Calculated properties

[scalar-relativistic PBE0] pair of neutral Si and Ge atoms in vacuum, lowest state found, referenced to the free atoms (remark: not checked against measurements): potential energy of interaction with the atoms 1.1 Å apart = 43.94 eV, potential energy of interaction with the atoms 1.2 Å apart = 28.72 eV, potential energy of interaction with the atoms 1.3 Å apart = 18.36 eV, potential energy of interaction with the atoms 1.4 Å apart = 11.20 eV, potential energy of interaction with the atoms 1.5 Å apart = 6.262 eV, potential energy of interaction with the atoms 1.6 Å apart = 2.926 eV
[scalar-relativistic Hartree-Fock] an isolated pair of neutral Sc and Zn atoms, lowest electronic state found, relative to the separate atoms (remark: not checked against measurements): potential energy of interaction with the atoms 1.8 Å apart = 6.108 eV, potential energy of interaction with the atoms 2 Å apart = 3.576 eV, potential energy of interaction with the atoms 2.2 Å apart = 2.155 eV, potential energy of interaction with the atoms 2.4 Å apart = 1.389 eV, potential energy of interaction with the atoms 2.6 Å apart = 1.001 eV
[scalar-relativistic MP2] pair of neutral Mg and As atoms in vacuum, lowest state found, referenced to the free atoms (remark: not checked against measurements): potential energy of interaction with the atoms 0.25 Å apart = 4784.6 eV, potential energy of interaction with the atoms 0.3 Å apart = 3133.0 eV, potential energy of interaction with the atoms 0.35 Å apart = 2123.6 eV, potential energy of interaction with the atoms 0.4 Å apart = 1485.6 eV, potential energy of interaction with the atoms 0.45 Å apart = 1073.6 eV, potential energy of interaction with the atoms 0.5 Å apart = 800.2 eV
[scalar-relativistic PBE0] pair of neutral Kr and Nb atoms in vacuum, lowest state found, referenced to the free atoms (remark: not checked against measurements): potential energy of interaction with the atoms 0.3 Å apart = 9261.8 eV, potential energy of interaction with the atoms 0.35 Å apart = 6174.4 eV, potential energy of interaction with the atoms 0.4 Å apart = 4315.5 eV, potential energy of interaction with the atoms 0.45 Å apart = 3151.2 eV, potential energy of interaction with the atoms 0.5 Å apart = 2268.8 eV, potential energy of interaction with the atoms 0.6 Å apart = 1222.4 eV
[scalar-relativistic Hartree-Fock] pair of neutral Ca and Ti atoms in vacuum, lowest state found, referenced to the free atoms (remark: not checked against measurements): potential energy of interaction with the atoms 0.5 Å apart = 912.3 eV, potential energy of interaction with the atoms 0.6 Å apart = 542.4 eV, potential energy of interaction with the atoms 0.7 Å apart = 325.1 eV, potential energy of interaction with the atoms 0.8 Å apart = 197.7 eV, potential energy of interaction with the atoms 0.9 Å apart = 127.7 eV, potential energy of interaction with the atoms 1 Å apart = 86.97 eV
[scalar-relativistic r²SCAN] pair of neutral Fe and Au atoms in vacuum, lowest state found, referenced to the free atoms (remark: not checked against measurements): potential energy of interaction with the atoms 0.35 Å apart = 7388.3 eV, potential energy of interaction with the atoms 0.4 Å apart = 5008.4 eV, potential energy of interaction with the atoms 0.45 Å apart = 3516.7 eV, potential energy of interaction with the atoms 0.5 Å apart = 2537.1 eV, potential energy of interaction with the atoms 0.6 Å apart = 1367.2 eV, potential energy of interaction with the atoms 0.7 Å apart = 749.8 eV
[scalar-relativistic PBE0] pair of neutral Ti and Cu atoms in vacuum, lowest state found, referenced to the free atoms (remark: not checked against measurements): potential energy of interaction with the atoms 1.1 Å apart = 44.52 eV, potential energy of interaction with the atoms 1.2 Å apart = 27.52 eV, potential energy of interaction with the atoms 1.3 Å apart = 17.00 eV, potential energy of interaction with the atoms 1.4 Å apart = 10.49 eV, potential energy of interaction with the atoms 1.5 Å apart = 6.413 eV, potential energy of interaction with the atoms 1.6 Å apart = 3.795 eV
[scalar-relativistic CCSD(T)] pair of neutral N and Ba atoms in vacuum, lowest state found, referenced to the free atoms (remark: not checked against measurements): potential energy of interaction with the atoms 0.6 Å apart = 450.9 eV, potential energy of interaction with the atoms 0.7 Å apart = 275.3 eV, potential energy of interaction with the atoms 0.8 Å apart = 174.0 eV, potential energy of interaction with the atoms 0.9 Å apart = 109.0 eV, potential energy of interaction with the atoms 1 Å apart = 66.62 eV, potential energy of interaction with the atoms 1.1 Å apart = 39.61 eV
[scalar-relativistic ωB97M-V] pair of neutral Cr and Ba atoms in vacuum, lowest state found, referenced to the free atoms (remark: not checked against measurements): potential energy of interaction with the atoms 0.7 Å apart = 645.1 eV, potential energy of interaction with the atoms 0.8 Å apart = 404.0 eV, potential energy of interaction with the atoms 0.9 Å apart = 254.9 eV, potential energy of interaction with the atoms 1 Å apart = 159.7 eV, potential energy of interaction with the atoms 1.1 Å apart = 103.2 eV, potential energy of interaction with the atoms 1.2 Å apart = 68.40 eV
[scalar-relativistic ωB97M-V] pair of neutral F and Cr atoms in vacuum, lowest state found, referenced to the free atoms (remark: not checked against measurements): potential energy of interaction with the atoms 0.125 Å apart = 10608.9 eV, potential energy of interaction with the atoms 0.15 Å apart = 7711.4 eV, potential energy of interaction with the atoms 0.2 Å apart = 4408.0 eV, potential energy of interaction with the atoms 0.25 Å apart = 2733.0 eV, potential energy of interaction with the atoms 0.3 Å apart = 1817.4 eV, potential energy of interaction with the atoms 0.35 Å apart = 1275.7 eV
[scalar-relativistic r²SCAN] an isolated pair of neutral Cs and Pt atoms, lowest electronic state found, relative to the separate atoms (remark: not checked against measurements; lacks spin-orbit coupling, which matters here): potential energy of interaction with the atoms 1.2 Å apart = 136.6 eV, potential energy of interaction with the atoms 1.3 Å apart = 86.38 eV, potential energy of interaction with the atoms 1.4 Å apart = 54.37 eV, potential energy of interaction with the atoms 1.5 Å apart = 33.72 eV, potential energy of interaction with the atoms 1.6 Å apart = 20.28 eV, potential energy of interaction with the atoms 1.8 Å apart = 5.870 eV
[scalar-relativistic CCSD(T)] pair of neutral Zn and Sr atoms in vacuum, lowest state found, referenced to the free atoms (remark: not checked against measurements): potential energy of interaction with the atoms 0.9 Å apart = 200.2 eV, potential energy of interaction with the atoms 1 Å apart = 128.1 eV, potential energy of interaction with the atoms 1.1 Å apart = 84.51 eV, potential energy of interaction with the atoms 1.2 Å apart = 56.91 eV, potential energy of interaction with the atoms 1.8 Å apart = 8.580 eV, potential energy of interaction with the atoms 2 Å apart = 5.247 eV